r2SCAN+rVV10//rev-vdW-DF2 gives the reaction cyclo[CH(O)CH2CHCHCHCH]* → cyclo[CCHCH2CH(O)CHCH]* + H* on Ru(10-15) (remark: the same calculation in rev-vdW-DF2 missed its lab check) an ETS − EIS, with the adsorbed reactant as initial state of 0.84 eV.
RPBE//rev-vdW-DF2 gives BHF* dissociation to BH* + F* at the (110) surface of molybdenum an ETS − EIS, with the adsorbed reactant as initial state of 1.29 eV.
RPBE//rev-vdW-DF2 gives the surface reaction SiH2OH_ads → SiH2_ads + OH_ads on tetragonal MoSi2(112), Si termination an ETS − EIS, with the adsorbed reactant as initial state of 0.08 eV.
optB88-vdW//rev-vdW-DF2 predicts that the reaction HCOOH* → HCO* + OH* on Ir(111) (remark: the same calculation in rev-vdW-DF2 missed its lab check) has an ETS − EIS, with the adsorbed reactant as initial state of 0.39 eV and a TS energy vs. gas-phase reactant of -0.37 eV.
RPBE//rev-vdW-DF2 gives the reaction Ti(N(CH3)2)2(NH2)Cl* → Ti(N(CH3)2)2(HCl)(NH)* on N/Ti-terminated TiN(100) (remark: the top lies below the separated reactants or products) an ETS − EIS, with the adsorbed reactant as initial state of 2.12 eV.
RPBE//rev-vdW-DF2 predicts that the reaction cyclo[CH(SiCl3)CHCHCHCH]* → cyclo[CH(SiCl2)CHCHCHCH]* + Cl* on Ni-terminated δ-Ni2Si(100) (axes b < a < c) (remark: the barrier may be too low, as DFT didn't follow the whole path) has an ETS − EIS, with the adsorbed reactant as initial state of 1.76 eV and a TS energy vs. gas-phase reactant of 0.95 eV.
RPBE//rev-vdW-DF2 gives the reaction Al(C2H5)(acac)* → Al(acac)* + C2H5* on Al-terminated θ-CuAl2(001) (acac: acetylacetonate) an ETS − EIS, with the adsorbed reactant as initial state of 1.13 eV.
rev-vdW-DF2 gives the reaction B2* → 2 B* on Al/Sc-terminated Al3Sc(111) (remark: this method missed its lab check; the surface itself rearranges; an adsorbed atom has sunk below the surface; the saddle has no imaginary mode on a rigid slab) an ETS − EIS, with the adsorbed reactant as initial state of 2.75 eV.
optB88-vdW//rev-vdW-DF2 gives BH2Cl* dissociation to BHCl* + H* at the (211) surface of rhodium (remark: the same calculation in rev-vdW-DF2 missed its lab check) an ETS − EIS, with the adsorbed reactant as initial state of 0.06 eV and a TS energy vs. gas-phase reactant of -2.27 eV.
RPBE//rev-vdW-DF2 gives the reaction Mo((CH3)3CN)2(HN(CH3)2)(N(CH3)2)(NH)* → Mo((CH3)3CN)2(N(CH3)2)(NH)* + HN(CH3)2* on Mo/N-terminated β-Mo2N(001) (remark: the top lies below the separated reactants or products) an ETS − EIS, with the adsorbed reactant as initial state of -0.14 eV.
r2SCAN+rVV10//rev-vdW-DF2 predicts that SiBr2N(CH3)2(a) → SiBrN(CH3)2(a) + Br(a) on the Si-terminated (111) face of TiSi2, Strukturbericht C54 (remark: the same calculation in rev-vdW-DF2 missed its lab check) has an ETS − EIS, with the adsorbed reactant as initial state of 0.59 eV.
rev-vdW-DF2 predicts that loss of one I atom from adsorbed SiI2OCH3 to the surface, forming SiIOCH3* and I*, on Si-terminated NbSi2(10-12) (remark: this method missed its lab check) has an ETS − EIS, with the adsorbed reactant as initial state of 0.09 eV.